First-principles data

HfZrO4 in Pc, La on Zr's site next to Ta on Hf's site, polar orthorhombic phase, Hf and Zr in alternate (001) planes, charge 0; r2SCAN (remark: such values missed their lab check); O 1s binding energy shift relative to defect-free bulk in the initial-state approximation (single atom 3.1 Å from the defect centre): -0.06 eV; O 1s binding energy shift relative to defect-free bulk in the initial-state approximation (single atom 3.2 Å from the defect centre): -0.32 eV; O 1s binding energy shift relative to defect-free bulk in the initial-state approximation (single atom 3.4 Å from the defect centre): 0.15 eV; O 1s binding energy shift relative to defect-free bulk in the initial-state approximation (single atom 3.5 Å from the defect centre): -0.27 eV; O 1s binding energy shift relative to defect-free bulk in the initial-state approximation (single atom 3.7 Å from the defect centre): 0.17 eV; O 1s binding energy shift relative to defect-free bulk in the initial-state approximation (single atom 3.8 Å from the defect centre): 0.42 eV
beta-gallium(III) oxide, nearest-neighbor Be_Ga–Ge_Ga pair, Ga site (4 × O, 1.84–1.87 Å), q = 0; r2SCAN (remark: such values missed their lab check); O 1s binding energy shift relative to defect-free bulk in the initial-state approximation (single atom 3.1 Å from the defect centre): 0.72 eV; O 1s binding energy shift relative to defect-free bulk in the initial-state approximation (single atom 3.6 Å from the defect centre): 0.08 eV
monoclinic HfO2 in P21/c, Sc on Hf's site next to interstitial Cu, charge +2; r2SCAN (remark: such values missed their lab check); O 1s ΔBE (initial state, defective minus perfect crystal, 2-atom average at 1.6 Å from the defect center): 1.60 eV; O 1s binding energy shift relative to defect-free bulk in the initial-state approximation (single atom 2.0 Å from the defect centre): 0.24 eV; O 1s binding energy shift relative to defect-free bulk in the initial-state approximation (single atom 2.4 Å from the defect centre): 0.20 eV; O 1s binding energy shift relative to defect-free bulk in the initial-state approximation (single atom 2.7 Å from the defect centre): 0.29 eV; initial-state O 1s BE shift vs. pristine bulk (one atom at 2.8 Å from the defect center, lower-valued of 2 distinct environments there): 1.75 eV; O 1s BE shift vs. defect-free bulk in the initial-state approximation (single atom 2.8 Å from the defect centre, higher-valued of 2 environments at this distance): 1.81 eV